First-principles data

Crystal; Space group; Case; Functional; Remark; Result
hexagonal SrCdSn intermetallic; P6_3mc, hexagonal; -; WC; -; N(E) within ~0.2 eV of EF 0.104 states/eV per atom
CaAuMnSi2; I-4m2; -; PBEsol; -; "N(E) within ~0.2 eV of EF 0.603 states/eV per atom; spin polarization around the Fermi energy -13.29 %; Hill-averaged shear modulus GH 51.74 GPa; Hill-averaged Young's modulus 131.4 GPa; C11 163.7 GPa; C12 40.68 GPa"
CsLiHgF6; P312; -; r²SCAN+D3(BJ)-ATM; -; N(E) within ~0.2 eV of EF 1.088 states/eV per atom
monoclinic tungsten diarsenide (WAs2); C2/m, monoclinic; (001) biaxial strain, ε = -1%; optB86b-vdW; -; N(E) within ~0.2 eV of EF 0.360 states/eV per atom
hexagonal TiNbAl intermetallic; P6_3/mmc, hexagonal; -; PBEsol; -; "N(E) within ~0.2 eV of EF 0.463 states/eV per atom; Hill-averaged shear modulus GH 81.40 GPa; Hill-averaged Young's modulus 206.2 GPa; C11 267.8 GPa; C12 109.4 GPa; C13 63.94 GPa"
CoGe; Pnma; -3% biaxial strain in the (010) plane; HSE06; -; "N(E) within ~0.2 eV of EF 0.514 states/eV per atom; total energy per atom referenced to zero strain 14.99 meV/atom; mean biaxial stress (tension positive) -4.888 GPa"
Nb2CrMn; Fm-3m; -2% uniaxial strain along [001]; r2SCAN; -; "N(E) within ~0.2 eV of EF 0.816 states/eV per atom; mean carrier speed at the Fermi energy 4.027 10⁵ m/s; total energy per atom referenced to zero strain 6.375 meV/atom; stress along the uniaxial loading direction (positive for tension) -7.335 GPa"
anti-ThCr2Si2-type Gd2BiO2; -; +1% [001] uniaxial strain; PBEsol+SOC; -; "N(E) within ~0.2 eV of EF 0.154 states/eV per atom; max. atomic spin moment ms 6.724 μ_B; highest atom-resolved orbital moment mL in absolute value 0.033 μ_B"
tetragonal Ti2PtRe intermetallic; P4/mmm, tetragonal; -; HSE06; -; "N(E) within ~0.2 eV of EF 0.429 states/eV per atom; mean carrier speed at the Fermi energy 4.641 10⁵ m/s"
tetragonal Zr4AgZn intermetallic; P4/mmm, tetragonal; -; PBEsol; -; "N(E) within ~0.2 eV of EF 0.840 states/eV per atom; Hill-averaged shear modulus GH 37.51 GPa; Hill-averaged Young's modulus 101.0 GPa; C11 156.5 GPa; C12 67.18 GPa; C13 103.8 GPa"
Y4Si2N; I4/mmm; -; r2SCAN; -; N(E) within ~0.2 eV of EF 0.699 states/eV per atom
Z phase (TaCrN); -; (001) biaxial strain, ε = -0.75%; LDA; -; N(E) within ~0.2 eV of EF 0.349 states/eV per atom
tetragonal MgHf2Au3 intermetallic; P4/mmm, tetragonal; at 10 GPa; N12; -; N(E) within ~0.2 eV of EF 0.702 states/eV per atom
tetragonal titanium vanadium silicide Ti2VSi2; P4/mbm, tetragonal; +1% axial strain along [110] at fixed cross-section; PBEsol; -; "N(E) within ~0.2 eV of EF 0.548 states/eV per atom; total energy per atom referenced to zero strain 1.487 meV/atom; stress along the uniaxial loading direction (positive for tension) 3.271 GPa"
rock-salt tantalum monocarbide; Fm-3m, cubic; (110) biaxial strain, ε = -1%; HSE06; -; "N(E) within ~0.2 eV of EF 0.254 states/eV per atom; mean carrier speed at the Fermi energy 11.72 10⁵ m/s; total energy per atom referenced to zero strain 4.838 meV/atom; mean biaxial stress (tension positive) -7.447 GPa"
WZrSiGe; Pmm2; -; PBEsol; -; N(E) within ~0.2 eV of EF 0.387 states/eV per atom
cubic HfZrMoCu intermetallic; F-43m, cubic; -; HSE06; -; "N(E) within ~0.2 eV of EF 0.583 states/eV per atom; mean carrier speed at the Fermi energy 4.708 10⁵ m/s; Hill-averaged shear modulus GH 59.83 GPa; Hill-averaged Young's modulus 158.0 GPa; C11 218.0 GPa; C12 111.3 GPa"
orthorhombic hafnium tantalum titanium nitride HfTaTi2N4; Pmm2, orthorhombic; -; optB86b-vdW; -; N(E) within ~0.2 eV of EF 0.437 states/eV per atom
NbWCr2; Fm-3m; -; LDA; -; "N(E) within ~0.2 eV of EF 0.617 states/eV per atom; mean carrier speed at the Fermi energy 5.278 10⁵ m/s; Hill-averaged shear modulus GH 107.3 GPa; Hill-averaged Young's modulus 285.1 GPa; C11 497.8 GPa; C12 164.8 GPa"
Ba2ZnSi; R3m; on the lattice of Ba2AuSi; r2SCAN; -; "N(E) within ~0.2 eV of EF 0.709 states/eV per atom; mean carrier speed at the Fermi energy 2.393 10⁵ m/s; unscreened plasma energy averaged over polarisation directions 1.610 eV; intraband plasma frequency ωp (E ∥ ab) 1.662 eV; free-carrier plasma energy in the c direction 1.500 eV; direction-averaged ρλ 52.42 10⁻¹⁶ Ω m²"
tetragonal Sb4AlNAs4; I-4, tetragonal; +1% axial strain along [110] at fixed cross-section; PBEsol; -; "N(E) within ~0.2 eV of EF 0.196 states/eV per atom; total energy per atom referenced to zero strain 0.427 meV/atom; stress along the uniaxial loading direction (positive for tension) 0.618 GPa"
cubic MgTiRuIr intermetallic; F-43m, cubic; (111) biaxial strain, ε = -1%; r2SCAN; -; "N(E) within ~0.2 eV of EF 0.643 states/eV per atom; mean carrier speed at the Fermi energy 4.756 10⁵ m/s; total energy per atom referenced to zero strain 3.004 meV/atom; mean biaxial stress (tension positive) -3.385 GPa"
HfPtS2; R-3m; -; HISS; -; "N(E) within ~0.2 eV of EF 0.310 states/eV per atom; mean carrier speed at the Fermi energy 3.567 10⁵ m/s"
Mg2Pd; I4/mcm; -; HSE06; doubtful; N(E) within ~0.2 eV of EF 0.184 states/eV per atom